Calculated properties

Mg3S2Se(100) slab (Immm), 5.6 Å film / HSE12s / ionization potential 5.23 eV
Sb2OSSe (C2/m), ultrathin sheet, 2 layers / r2SCAN+D3(BJ) / ionization potential 5.33 eV
ordered Mg0.2Cd0.8Se(010) slab (Cm), 8.6 Å film / HSE06 hybrid DFT / ionization potential 6.40 eV
AgBSe2, (110)-oriented slab, about 8 Å thick (on the ordered crystal's own axes) / sX-LDA / ionization potential 6.11 eV
aluminum niobate(010) slab (C2/c), 5.0 Å film / SOGGA / ionization potential 6.72 eV
CsRbZn2P2 (P-3m1), (11-20) surface, 8.1 Å film / r2SCAN+D3(BJ)-ATM / ionization potential 3.45 eV
SnSrRb2Te4(001) slab (I-42m), 11.9 Å film / DFT (PBEsol) / ionization potential 5.07 eV
ordered Sb2S0.5Te2.5, ultrathin sheet / MGGAC / ionization potential 5.09 eV
Cu2MgGeSe4(100) slab (I-42m), 8.6 Å film / r2SCAN+D3(BJ) / ionization potential 5.45 eV
sodium diselenide(11-20) slab (P63/mmc), 9.3 Å film / r2SCAN meta-GGA / ionization potential 4.34 eV
K2RbP(110) slab (Fm-3m), 16.8 Å film / r2SCAN meta-GGA / ionization potential 2.45 eV
K2TeBr4I2(001) slab (C2/m), 6.4 Å film / r2SCAN meta-GGA / ionization potential 6.23 eV
Tl3ClBr2(100) slab (Immm), 11.5 Å film / mTASK / ionization potential 5.60 eV
Be2MgTe3(010) slab (Cc), 12.6 Å film / r2SCAN+D3(BJ) / ionization potential 5.52 eV
AuKC2(110) slab (P4/mmm), 6.0 Å film / TPSS / ionization potential 4.93 eV
Pb3SnSe2Te2 (Cm), (010) surface, 6.6 Å film / DFT-LDA / ionization potential 4.78 eV